Relaxed structures from a DFT study of Ru on Si's site at the 90° Shockley partial in Si (Fd-3m)

They can include metastable forms and reference structures, such as a clean host or a free molecule. Learned potentials proposed many of the starting structures, and made any amorphous part.

The defect in the dipole's cell (RuSi575), relaxed in r2SCAN:
576
Lattice="18.8433 -18.9121 -0.0004 21.0148 18.9121 -0.0003 0 0 15.3992" pbc="T T T"
Si 23.083 -12.99 0.045
Si 18.671 -12.2 0.042
Si 25.255 -12.156 0.035
Si 11.93 -9.847 0.035
Si 14.169 -9.046 0.001
Si 9.705 -5.786 0.049
Si 30.719 5.799 0.047
Si 26.255 9.058 0.001
Si 28.494 9.859 0.035
Si 15.171 12.165 0.032
Si 21.753 12.212 0.042
Si 17.341 13.002 0.045
Si 21.006 -16.151 0.106
Si 16.554 -15.348 0.097
Si 16.456 -12.988 0.051
Si 7.474 -6.654 0.054
Si 9.695 -3.37 0.069
Si 31.776 -2.886 0.127
Si 5.066 -2.747 0.112
Si 35.358 2.758 0.112
Si 8.647 2.899 0.129
Si 30.729 3.384 0.067
Si 4.339 3.569 0.104
Si 32.949 6.666 0.053
Si 23.968 12.999 0.051
Si 17.232 15.354 0.11
Si 23.869 15.359 0.097
Si 19.41 16.161 0.11
Si 37.943 -0.392 0.199
Si 2.48 0.404 0.199
Si 4.737 -0.391 0.265
Si 35.687 0.402 0.265
Si 31.334 -0.606 0.533
Si 9.089 0.621 0.534
Si 29.06 -0.61 1.408
Si 11.36 0.63 1.422
Si 15.745 -0.394 1.686
Si 22.417 -0.385 1.747
Si 18.008 0.396 1.748
Si 24.68 0.405 1.687
Si 26.37 -5.926 1.839
Si 26.443 -3.593 1.82
Si 13.149 -3.472 1.822
Si 19.903 -3.54 1.822
Si 28.662 -2.89 1.794
Si 15.45 -2.74 1.815
Si 22.139 -2.734 1.812
Si 18.286 2.745 1.81
Si 24.975 2.751 1.815
Si 11.776 2.912 1.782
Si 27.276 3.483 1.821
Si 13.99 3.599 1.798
Si 20.523 3.551 1.822
Si 14.052 5.938 1.839
Si 15.294 -9.837 1.931
Si 21.948 -9.843 1.917
Si 28.519 -9.794 1.862
Si 17.526 -9.053 1.917
Si 24.143 -9.035 1.905
Si 30.736 -6.773 1.86
Si 17.56 -6.69 1.874
Si 24.165 -6.692 1.863
Si 13.085 -5.853 1.879
Si 19.793 -5.899 1.864
Si 20.631 5.91 1.863
Si 27.339 5.864 1.878
Si 16.259 6.705 1.862
Si 22.864 6.701 1.874
Si 9.685 6.802 1.858
Si 16.281 9.048 1.905
Si 22.898 9.064 1.918
Si 11.899 9.817 1.864
Si 25.13 9.848 1.931
Si 18.477 9.855 1.917
Si 17.694 -16.142 2.03
Si 19.891 -15.348 2.023
Si 13.091 -13.016 1.984
Si 19.786 -12.992 1.973
Si 15.318 -12.208 1.97
Si 21.984 -12.197 1.964
Si 10.814 -9.024 1.961
Si 10.827 -6.619 1.962
Si 32.92 -5.996 1.962
Si 6.318 -5.885 1.985
Si 32.832 -3.674 2.037
Si 6.244 -3.512 2.024
Si 34.965 -2.764 2.045
Si 8.465 -2.647 2.031
Si 31.956 2.66 2.029
Si 5.438 2.77 2.039
Si 34.178 3.523 2.022
Si 7.566 3.663 2.041
Si 7.508 5.995 1.967
Si 29.596 6.63 1.961
Si 29.61 9.035 1.96
Si 18.44 12.209 1.964
Si 25.106 12.219 1.97
Si 20.638 13.004 1.974
Si 20.531 15.36 2.023
Si 22.729 16.153 2.03
Si 1.409 -0.398 2.118
Si 39.015 0.41 2.117
Si 34.617 -0.414 2.212
Si 5.804 0.423 2.213
Si 8.085 -0.309 2.393
Si 32.34 0.322 2.391
Si 12.374 -0.303 3.417
Si 28.051 0.316 3.406
Si 25.758 -0.397 3.586
Si 14.669 0.408 3.586
Ru 29.664 -3.705 3.726
Si 16.553 -3.537 3.746
Si 23.205 -3.527 3.741
Si 18.815 -2.749 3.743
Si 25.426 -2.739 3.724
Si 12.025 -2.645 3.739
Si 19.084 -0.398 3.679
Si 21.34 0.41 3.678
Si 28.4 2.654 3.739
Si 14.998 2.751 3.715
Si 21.61 2.761 3.743
Si 17.221 3.54 3.739
Si 23.872 3.549 3.746
Si 10.773 3.761 3.733
Si 18.638 -9.841 3.847
Si 25.232 -9.814 3.834
Si 20.853 -9.047 3.836
Si 27.431 -9.034 3.789
Si 14.198 -6.666 3.808
Si 20.886 -6.688 3.793
Si 27.434 -6.706 3.77
Si 29.649 -5.984 3.767
Si 16.453 -5.9 3.794
Si 23.1 -5.884 3.783
Si 17.324 5.897 3.782
Si 23.971 5.912 3.794
Si 10.779 6.066 3.77
Si 12.997 6.745 3.768
Si 19.539 6.7 3.793
Si 26.226 6.677 3.808
Si 13 9.066 3.787
Si 19.571 9.059 3.836
Si 15.199 9.835 3.835
Si 21.786 9.852 3.848
Si 16.553 -15.349 3.946
Si 16.455 -12.989 3.901
Si 23.085 -12.987 3.895
Si 18.67 -12.201 3.892
Si 25.259 -12.15 3.885
Si 11.93 -9.848 3.885
Si 14.169 -9.047 3.851
Si 7.475 -6.654 3.904
Si 9.705 -5.786 3.899
Si 9.695 -3.37 3.919
Si 30.727 3.382 3.917
Si 30.718 5.798 3.898
Si 32.949 6.665 3.903
Si 26.255 9.058 3.851
Si 28.494 9.859 3.885
Si 15.17 12.168 3.887
Si 21.753 12.212 3.892
Si 17.341 13.002 3.896
Si 23.968 13 3.901
Si 23.869 15.36 3.947
Si 21.008 -16.149 3.956
Si 31.771 -2.911 3.994
Si 5.066 -2.747 3.962
Si 37.944 -0.392 4.048
Si 2.48 0.405 4.049
Si 35.357 2.756 3.96
Si 8.647 2.899 3.978
Si 4.341 3.572 3.954
Si 17.236 15.354 3.952
Si 19.414 16.162 3.955
Si 4.738 -0.391 4.114
Si 35.685 0.4 4.113
Si 31.339 -0.622 4.373
Si 9.089 0.621 4.384
Si 29.061 -0.65 5.239
Si 11.36 0.63 5.271
Si 15.745 -0.394 5.536
Si 24.68 0.405 5.535
Si 28.653 -2.94 5.615
Si 22.417 -0.385 5.597
Si 18.008 0.396 5.597
Si 11.776 2.912 5.631
Si 13.99 3.599 5.648
Si 28.521 -9.791 5.711
Si 30.737 -6.765 5.705
Si 17.559 -6.691 5.724
Si 24.16 -6.697 5.714
Si 13.085 -5.853 5.729
Si 19.793 -5.899 5.714
Si 26.363 -5.931 5.691
Si 26.429 -3.6 5.652
Si 13.149 -3.472 5.672
Si 19.901 -3.54 5.673
Si 15.45 -2.74 5.665
Si 22.137 -2.734 5.662
Si 18.286 2.745 5.66
Si 24.975 2.75 5.665
Si 27.275 3.482 5.67
Si 20.523 3.551 5.672
Si 14.052 5.938 5.688
Si 20.631 5.91 5.713
Si 27.339 5.863 5.728
Si 16.259 6.704 5.712
Si 22.864 6.701 5.724
Si 9.687 6.804 5.707
Si 11.901 9.822 5.706
Si 13.09 -13.019 5.834
Si 19.785 -12.993 5.823
Si 15.317 -12.21 5.82
Si 21.983 -12.198 5.813
Si 15.294 -9.838 5.78
Si 21.946 -9.845 5.766
Si 17.526 -9.054 5.767
Si 10.814 -9.024 5.811
Si 24.141 -9.038 5.755
Si 10.827 -6.619 5.811
Si 32.92 -5.984 5.818
Si 6.318 -5.885 5.835
Si 7.508 5.996 5.816
Si 29.596 6.63 5.811
Si 16.281 9.047 5.755
Si 29.61 9.035 5.81
Si 22.898 9.065 5.767
Si 25.13 9.848 5.78
Si 18.477 9.855 5.767
Si 18.441 12.209 5.814
Si 25.106 12.22 5.82
Si 20.639 13.004 5.823
Si 17.693 -16.142 5.879
Si 19.891 -15.349 5.873
Si 32.868 -3.655 5.908
Si 6.244 -3.512 5.874
Si 34.995 -2.755 5.892
Si 8.465 -2.647 5.881
Si 31.955 2.654 5.877
Si 5.438 2.771 5.889
Si 34.178 3.519 5.872
Si 7.567 3.664 5.89
Si 20.531 15.36 5.872
Si 22.728 16.153 5.879
Si 1.409 -0.398 5.967
Si 39.015 0.41 5.967
Si 34.62 -0.411 6.063
Si 5.805 0.424 6.063
Si 8.085 -0.309 6.243
Si 32.337 0.313 6.239
Si 28.049 0.301 7.249
Si 12.374 -0.303 7.266
Si 25.755 -0.4 7.434
Si 14.669 0.407 7.436
Si 19.084 -0.398 7.529
Si 21.34 0.41 7.528
Si 27.422 -9.048 7.639
Si 20.884 -6.689 7.644
Si 27.424 -6.728 7.62
Si 29.644 -6.055 7.624
Si 16.453 -5.901 7.644
Si 23.097 -5.886 7.633
Si 29.654 -3.753 7.587
Si 16.552 -3.537 7.597
Si 23.203 -3.53 7.59
Si 18.814 -2.749 7.594
Si 25.425 -2.741 7.569
Si 12.025 -2.645 7.589
Si 28.399 2.648 7.583
Si 14.998 2.751 7.564
Si 21.61 2.761 7.593
Si 17.221 3.54 7.589
Si 23.872 3.548 7.596
Si 10.773 3.761 7.582
Si 17.324 5.896 7.632
Si 23.971 5.911 7.643
Si 10.779 6.066 7.619
Si 12.997 6.746 7.616
Si 19.539 6.7 7.643
Si 13.001 9.069 7.635
Si 23.082 -12.991 7.745
Si 18.671 -12.201 7.741
Si 25.255 -12.157 7.735
Si 11.93 -9.849 7.734
Si 18.638 -9.841 7.697
Si 25.225 -9.823 7.684
Si 14.169 -9.048 7.701
Si 20.853 -9.047 7.686
Si 14.198 -6.666 7.658
Si 9.705 -5.786 7.748
Si 30.718 5.795 7.746
Si 26.226 6.677 7.657
Si 19.571 9.059 7.686
Si 26.255 9.058 7.701
Si 15.2 9.834 7.685
Si 21.786 9.852 7.698
Si 28.494 9.859 7.734
Si 15.172 12.168 7.737
Si 21.753 12.212 7.742
Si 17.344 13.002 7.747
Si 21.006 -16.151 7.806
Si 16.554 -15.348 7.796
Si 16.456 -12.988 7.751
Si 7.475 -6.654 7.754
Si 9.695 -3.37 7.769
Si 31.775 -2.885 7.832
Si 5.066 -2.747 7.811
Si 35.358 2.758 7.811
Si 8.647 2.9 7.827
Si 30.727 3.377 7.767
Si 4.339 3.569 7.803
Si 32.949 6.663 7.753
Si 23.968 13 7.751
Si 17.245 15.354 7.808
Si 23.869 15.36 7.796
Si 19.42 16.163 7.807
Si 37.945 -0.392 7.899
Si 2.48 0.404 7.899
Si 4.738 -0.391 7.964
Si 35.687 0.403 7.964
Si 31.333 -0.607 8.233
Si 9.089 0.621 8.233
Si 29.06 -0.617 9.114
Si 11.36 0.63 9.121
Si 15.745 -0.394 9.386
Si 22.417 -0.385 9.446
Si 18.008 0.396 9.447
Si 24.68 0.404 9.384
Si 26.37 -5.924 9.54
Si 26.434 -3.586 9.501
Si 13.149 -3.472 9.522
Si 19.902 -3.54 9.523
Si 28.647 -2.896 9.484
Si 15.45 -2.739 9.516
Si 22.138 -2.734 9.511
Si 18.286 2.745 9.51
Si 24.975 2.75 9.514
Si 11.776 2.912 9.481
Si 27.276 3.48 9.517
Si 13.99 3.599 9.496
Si 20.522 3.551 9.521
Si 14.052 5.939 9.537
Si 15.294 -9.837 9.63
Si 21.947 -9.843 9.616
Si 28.52 -9.797 9.562
Si 17.526 -9.053 9.617
Si 24.143 -9.036 9.604
Si 30.739 -6.789 9.559
Si 17.559 -6.69 9.574
Si 24.164 -6.692 9.562
Si 13.085 -5.853 9.579
Si 19.792 -5.899 9.564
Si 20.631 5.91 9.563
Si 27.339 5.862 9.576
Si 16.259 6.704 9.562
Si 22.864 6.701 9.573
Si 9.686 6.799 9.557
Si 16.281 9.047 9.605
Si 22.898 9.065 9.617
Si 11.904 9.808 9.562
Si 25.129 9.849 9.63
Si 18.477 9.855 9.616
Si 17.694 -16.141 9.729
Si 19.891 -15.348 9.723
Si 13.091 -13.016 9.684
Si 19.786 -12.992 9.673
Si 15.318 -12.208 9.67
Si 21.983 -12.197 9.663
Si 10.814 -9.025 9.66
Si 10.827 -6.619 9.661
Si 32.917 -5.981 9.665
Si 6.318 -5.885 9.684
Si 32.859 -3.65 9.742
Si 6.243 -3.512 9.723
Si 34.987 -2.757 9.741
Si 8.465 -2.647 9.73
Si 31.959 2.659 9.729
Si 5.437 2.77 9.739
Si 34.18 3.524 9.722
Si 7.566 3.662 9.74
Si 7.507 5.993 9.666
Si 29.597 6.628 9.66
Si 29.61 9.034 9.66
Si 18.442 12.209 9.665
Si 25.106 12.22 9.67
Si 20.639 13.004 9.674
Si 20.534 15.36 9.725
Si 22.731 16.153 9.73
Si 1.409 -0.399 9.817
Si 39.015 0.411 9.817
Si 34.62 -0.411 9.913
Si 5.804 0.423 9.913
Si 8.085 -0.309 10.093
Si 32.339 0.322 10.091
Si 12.374 -0.303 11.116
Si 28.049 0.315 11.111
Si 25.756 -0.395 11.286
Si 14.668 0.408 11.286
Si 29.653 -3.747 11.431
Si 16.554 -3.537 11.447
Si 23.205 -3.528 11.44
Si 18.817 -2.749 11.444
Si 25.428 -2.738 11.418
Si 12.025 -2.645 11.439
Si 19.084 -0.398 11.379
Si 21.341 0.409 11.378
Si 28.399 2.656 11.436
Si 14.997 2.752 11.414
Si 21.61 2.761 11.442
Si 17.22 3.539 11.438
Si 23.872 3.548 11.445
Si 10.773 3.759 11.432
Si 18.639 -9.84 11.547
Si 25.226 -9.823 11.534
Si 20.853 -9.047 11.536
Si 27.423 -9.048 11.489
Si 14.198 -6.666 11.508
Si 20.885 -6.688 11.493
Si 27.425 -6.728 11.469
Si 29.644 -6.051 11.47
Si 16.453 -5.9 11.494
Si 23.1 -5.885 11.483
Si 17.324 5.896 11.481
Si 23.971 5.911 11.493
Si 10.779 6.064 11.47
Si 12.998 6.74 11.468
Si 19.539 6.7 11.493
Si 26.226 6.677 11.505
Si 13.002 9.06 11.489
Si 19.571 9.059 11.536
Si 26.255 9.058 11.55
Si 15.198 9.836 11.534
Si 21.786 9.852 11.548
Si 16.555 -15.348 11.646
Si 16.456 -12.988 11.601
Si 23.082 -12.991 11.595
Si 18.671 -12.201 11.591
Si 25.255 -12.157 11.585
Si 11.93 -9.848 11.584
Si 14.169 -9.047 11.551
Si 7.474 -6.654 11.604
Si 9.705 -5.786 11.598
Si 9.695 -3.37 11.619
Si 30.729 3.381 11.618
Si 30.719 5.797 11.597
Si 32.949 6.665 11.603
Si 28.494 9.859 11.584
Si 15.168 12.17 11.586
Si 21.754 12.212 11.592
Si 17.341 13.002 11.595
Si 23.969 12.999 11.601
Si 23.868 15.359 11.648
Si 21.006 -16.151 11.656
Si 31.777 -2.886 11.678
Si 5.065 -2.747 11.662
Si 37.945 -0.392 11.748
Si 2.48 0.404 11.749
Si 35.358 2.759 11.661
Si 8.647 2.898 11.678
Si 4.339 3.569 11.654
Si 17.242 15.355 11.655
Si 19.418 16.162 11.657
Si 4.737 -0.391 11.814
Si 35.687 0.403 11.814
Si 31.336 -0.607 12.082
Si 9.089 0.62 12.084
Si 29.065 -0.617 12.966
Si 11.36 0.63 12.971
Si 15.745 -0.393 13.235
Si 24.68 0.405 13.236
Si 28.648 -2.897 13.327
Si 22.417 -0.384 13.297
Si 18.008 0.396 13.297
Si 11.776 2.911 13.331
Si 13.99 3.598 13.348
Si 28.52 -9.797 13.411
Si 30.736 -6.785 13.407
Si 17.56 -6.69 13.424
Si 24.165 -6.692 13.413
Si 13.085 -5.852 13.428
Si 19.793 -5.899 13.414
Si 26.371 -5.923 13.39
Si 26.436 -3.585 13.353
Si 13.149 -3.472 13.372
Si 19.906 -3.54 13.374
Si 15.45 -2.739 13.365
Si 22.144 -2.733 13.364
Si 18.286 2.745 13.36
Si 24.974 2.751 13.364
Si 27.274 3.486 13.367
Si 20.523 3.551 13.371
Si 14.052 5.937 13.39
Si 20.631 5.91 13.413
Si 27.338 5.866 13.426
Si 16.259 6.703 13.411
Si 22.864 6.701 13.423
Si 9.686 6.8 13.407
Si 11.904 9.811 13.411
Si 13.092 -13.016 13.534
Si 19.786 -12.992 13.523
Si 15.318 -12.208 13.52
Si 21.984 -12.197 13.513
Si 15.295 -9.837 13.48
Si 21.947 -9.843 13.466
Si 17.527 -9.053 13.467
Si 10.814 -9.024 13.51
Si 24.143 -9.036 13.454
Si 10.827 -6.619 13.511
Si 32.915 -5.98 13.516
Si 6.318 -5.885 13.534
Si 7.507 5.993 13.516
Si 29.597 6.631 13.51
Si 16.281 9.046 13.453
Si 29.61 9.036 13.51
Si 22.898 9.064 13.467
Si 25.13 9.848 13.48
Si 18.477 9.855 13.466
Si 18.441 12.209 13.514
Si 25.106 12.219 13.52
Si 20.638 13.004 13.523
Si 17.694 -16.141 13.58
Si 19.891 -15.348 13.573
Si 32.856 -3.648 13.591
Si 6.244 -3.513 13.574
Si 34.986 -2.758 13.59
Si 8.465 -2.647 13.58
Si 31.96 2.658 13.579
Si 5.438 2.77 13.589
Si 34.18 3.524 13.573
Si 7.566 3.662 13.59
Si 20.529 15.359 13.576
Si 22.727 16.153 13.581
Si 1.409 -0.399 13.667
Si 39.015 0.411 13.667
Si 34.621 -0.411 13.762
Si 5.804 0.423 13.763
Si 8.085 -0.31 13.943
Si 32.34 0.32 13.942
Si 12.374 -0.303 14.966
Si 28.048 0.326 14.953
Si 25.758 -0.392 15.137
Si 14.669 0.407 15.136
Si 19.084 -0.398 15.228
Si 21.34 0.41 15.228
Si 27.423 -9.046 15.338
Si 20.886 -6.687 15.343
Si 27.428 -6.726 15.319
Si 29.646 -6.047 15.32
Si 16.453 -5.9 15.343
Si 23.101 -5.884 15.333
Si 29.652 -3.743 15.282
Si 16.553 -3.537 15.296
Si 23.213 -3.527 15.294
Si 18.815 -2.749 15.293
Si 25.44 -2.736 15.274
Si 12.025 -2.645 15.289
Si 28.4 2.664 15.285
Si 14.998 2.751 15.265
Si 21.61 2.761 15.292
Si 17.221 3.54 15.288
Si 23.872 3.548 15.296
Si 10.773 3.76 15.282
Si 17.324 5.897 15.331
Si 23.971 5.911 15.343
Si 10.779 6.065 15.32
Si 12.997 6.745 15.319
Si 19.539 6.7 15.343
Si 13 9.066 15.34
Si 18.639 -9.84 15.397
Si 25.226 -9.822 15.384
Si 20.854 -9.046 15.386
Si 14.198 -6.665 15.358
Si 26.226 6.677 15.357
Si 19.571 9.059 15.386
Si 15.199 9.833 15.382
Si 21.786 9.852 15.397
